{"formula": "Sc2MnIr5B2", "sg": "P4/mbm", "xc": "DFT-PBE", "volume [Å³/atom]": 13.6}
{"formula": "PbPdF4", "sg": "I4/mcm", "xc": "DFT-r2SCAN", "net magnetic moment [μB/atom]": 0.00}
{"formula": "Li2NiAlO4", "sg": "P-1", "case": "double counting: following, kelvin: 600", "xc": "PBEsol+DMFT at 600 K", "magnetic ions' share of the states at the poorer edge of that gap [%]": 0.0}
{"formula": "K2Ag2SiTe4", "sg": "Ibam", "xc": "r2SCAN+rVV10", "volume [Å³/atom]": 31.4}
{"formula": "Zr3P", "sg": "Pnma", "xc": "DFT-r2SCAN", "net magnetic moment [μB/atom]": 0.00}
{"formula": "SrTa2O6", "sg": "P-31m", "xc": "DFT-r2SCAN", "calculated band gap [eV]": 4.94, "measured": "SrTa2O6 (orthorhombic, Pnma): band gap 4.4 eV"}
{"formula": "LuCuP2Se6", "sg": "P2_1", "xc": "r2SCAN+rVV10", "net magnetic moment [μB/atom]": 0.00}
{"formula": "NdMo2Si2C", "sg": "P4/mmm", "case": "spin-restricted", "xc": "DFT-PBE", "bulk modulus [GPa]": 173}
{"formula": "TaNb2Os4Ir", "sg": "P2/m", "xc": "DFT-r2SCAN", "volume [Å³/atom]": 15.6}
{"formula": "Cs5TlTe2S", "sg": "Amm2", "xc": "DFT-HSE06", "calculated band gap [eV]": 2.22}
{"formula": "SrNiSi2O6", "sg": "C2/c", "xc": "r2SCAN+U", "density [g/cm³]": 4.32, "energy above competing phases [meV/atom]": -2}
{"formula": "Na5YO4", "sg": "P2_12_12", "xc": "DFT-r2SCAN", "net magnetic moment [μB/atom]": 0.00}
{"formula": "Pd7Ga3", "sg": "C2/m", "xc": "DFT-PBE", "shear modulus [GPa]": 51, "Young's modulus [GPa]": 137}
{"formula": "FeF2", "sg": "I-42d", "case": "start: HSE06", "xc": "spin-polarised G0W0 from HSE06 (with PBE+U's spin-orbit coupling added)", "band gap by G0W0 from HSE06 with spin-orbit coupling [eV]": 5.04, "splitting of the conduction edge between the spins by G0W0 from HSE06 with spin-orbit coupling [eV]": 0.00, "margin from the conduction edge up to the lowest empty d level by G0W0 from HSE06 with spin-orbit coupling [eV]": 1.74}
{"formula": "RbBeVS4", "sg": "I-4", "xc": "a learned potential, harmonic, on a structure that the potential relaxed and DFT didn't", "lowest optical phonon at Γ (negative if imaginary) by a learned potential [cm⁻¹]": 44, "highest phonon at Γ without the LO shift by a learned potential [cm⁻¹]": 634, "lowest phonon among the waves that double the cell (negative if imaginary) by a learned potential [cm⁻¹]": 36, "most imaginary phonon (negative, or 0 if there is none) by a learned potential [cm⁻¹]": 0, "top of the phonon spectrum by a learned potential [cm⁻¹]": 651, "mean phonon frequency by a learned potential [cm⁻¹]": 253}
{"formula": "Lu3In", "sg": "Pm-3m", "xc": "DFT-r2SCAN", "formation energy [eV/atom]": -0.28}